Simulation summary

* triclinic Ba₁₃Mg₂ [P1̄]: r²SCAN states at the Fermi level per eV per atom of its element (Ba 5d) 0.78